fluorinated α-Al2O3(1-102), with 8.2 terminal F and 8.2 bridging F per nm², etch step *AlF3 + HCl(g) → *AlF3-Cl + H (on 1 O) (HCl splitting its H-Cl bond), 1.22 nm² cell / HSE06-D3(BJ)//r2SCAN+rVV10 (remark: not checked against measurements; the surface is metastable, as it has a lower form) / adsorption energy before reaction (negative if bound): -0.20 eV
chlorine-passivated germanium (111) surface, reaction PH3(g) + Cl* → PH2* + HCl(g) (exchange with a surface group; the two bonds swap partners) at a surface Ge atom, lateral cell area of 1.25 nm² / HSE06-D3(BJ)//r2SCAN+rVV10 with a CCSD(T) cluster correction (remark: not checked against measurements) / adsorption energy before reaction (negative if bound): -0.15 eV / reaction energy (from the separated reactants to the separated products): 0.03 eV / reaction energy (from the separated reactants to the adsorbed products, before desorption): -0.12 eV / desorption energy of the gaseous product: 0.15 eV
α-quartz SiO2(0001) with 9.7 F per nm², etch step (*O)2SiF2 + FNO(g) → (*O)SiF3 + *ONO (FNO breaking the Si-O back bond), 1.44 nm² cell / RPBE//r2SCAN+rVV10 (remark: not checked against measurements) / adsorption energy before reaction (negative if bound): 0.15 eV / reaction energy (from the separated reactants to the product): 0.93 eV
(NH2 + H)/Si(100)-(2×1) (one pair on each dimer, every NH2 on the same side of the row), etch step (*Si)2(*SiH)Si(NH2) + HF(g) → (*Si)2SiF(NH2) + *SiH2 (HF breaking the Si-Si dimer bond), 1.18 nm² slab model / r2SCAN+rVV10 (remark: not checked against measurements) / adsorption energy before reaction (negative if bound): -0.80 eV / reaction energy (from the separated reactants to the product): -1.57 eV
Si(001)-(2×1):H surface, apart from the reacting sites, reaction GeCl4(g) → GeCl3* + Cl* (dissociative adsorption) at the two atoms of one dimer (bare Ge and bare Ge), lateral cell area of 2.36 nm² / RPBE//r2SCAN+rVV10 (remark: not checked against measurements) / adsorption energy before reaction (negative if bound): 0.21 eV / reaction energy (from the separated reactants to the product): -1.40 eV
otherwise H-terminated Si0.75Ge0.25(001)-(2×1), coherently strained to Si (−1.0% strain), reaction SiH2Cl2(g) → SiH2Cl* + Cl* (dissociative adsorption) at the two atoms of one dimer (bare Si and bare Si), lateral cell area of 2.36 nm² / ωB97M-V//r2SCAN+rVV10 (remark: not checked against measurements; one random arrangement of the alloy) / adsorption energy before reaction (negative if bound): -0.53 eV / reaction energy (from the separated reactants to the product): -2.50 eV
bare tetragonal SrTiO3(001), TiO2-ended, etch step Cl2(g) → Cl (on 1 O and 1 Ti) + Cl (on 1 Ti) (Cl2 breaking its Cl-Cl bond), 1.21 nm² cell / RPBE//r2SCAN+rVV10 (remark: not checked against measurements) / adsorption energy before reaction (negative if bound): -0.12 eV / reaction energy (from the separated reactants to the product): -0.33 eV
fluorinated β-Ga2O3 (010) surface with an F coverage of 11.6 nm⁻², ligand transfer F* + SiCl4 → Cl* + SiFCl3, which hands Cl to a top Ga atom (originally bonded to 3 F and 2 O), A = 1.37 nm² per surface cell / rev-vdW-DF2//r2SCAN+rVV10 (remark: not checked against measurements; the surface is metastable, as it has a lower form) / adsorption energy before reaction (negative if bound): -0.51 eV / reaction energy (from the separated reactants to the adsorbed products, before desorption): -0.61 eV
hydroxylated monoclinic HfO2(-111), with 2.3 terminal OH and 2.3 bridging OH per nm², reaction O-H* + AlEt3 → O-AlEt2* + C2H6 (first ligand exchange), 1.31 nm² cell / rev-vdW-DF2//r2SCAN+rVV10 (remark: not checked against measurements) / adsorption energy before reaction (negative if bound): -1.75 eV / reaction energy (from the separated reactants to the separated products, at the best site found): -3.29 eV
hydroxylated m-ZrO2(-111), OH_br density = 4.5 nm⁻² (br = bridging), reaction O-H* + SiH2(NEt2)2 → O-SiH2(NEt2)* + HNEt2 (first ligand exchange), lateral cell area of 1.33 nm² / RPBE//r2SCAN+rVV10 (remark: not checked against measurements) / adsorption energy before reaction (negative if bound): 0.79 eV / reaction energy (from the separated reactants to the separated products): 0.48 eV / reaction energy (from the separated reactants to the separated products, at the best site found): -0.33 eV
β-Si3N4(0001) with Cl and NH coverages of 6.0 and 6.0 nm⁻², etch step (*N)2(*NH)SiCl + H2O(g) → (*N)2(*NH)Si(OH) + HCl(g) (H2O replacing Cl), 1.50 nm² slab model / HSE06-D3(BJ)//r2SCAN+rVV10 (remark: not checked against measurements) / adsorption energy before reaction (negative if bound): -0.16 eV / reaction energy (from the separated reactants to the separated products): -0.11 eV / reaction energy (from the separated reactants to the adsorbed products, before desorption): -0.45 eV / desorption energy of the gaseous product: 0.34 eV
clean amorphous InGaZnO4 surface, etch step CCl4(g) → CCl3 (on 1 Ga and 1 O) + Cl (on 2 Zn) (CCl4 breaking its C-Cl bond), A = 1.16 nm² per surface cell / HSE06-D3(BJ)//r2SCAN+rVV10 (remark: not checked against measurements; one patch of a glass that a learned potential made) / adsorption energy before reaction (negative if bound): -0.97 eV / reaction energy (from the separated reactants to the product): -3.08 eV
unpassivated AlN(10-10) surface, etch step NF3(g) → 3 F (each on 1 Al) + N (on 1 Al and 1 N) (NF3 breaking its N-F bond), 0.93 nm² slab model / HSE06-D3(BJ)//r2SCAN+rVV10 (remark: not checked against measurements) / adsorption energy before reaction (negative if bound): -0.47 eV / reaction energy (from the separated reactants to the product): -10.34 eV
clean GaAs(001) β2(2×4), reaction Ga(C2H5)3(g) → Ga(C2H5)2* + C2H5* (dissociative adsorption) at the two atoms of one dimer (bare As and bare As), top dimer, 2.55 nm² surface cell / rev-vdW-DF2//r2SCAN+rVV10 (remark: not checked against measurements) / adsorption energy before reaction (negative if bound): -0.75 eV / reaction energy (from the separated reactants to the product): -1.37 eV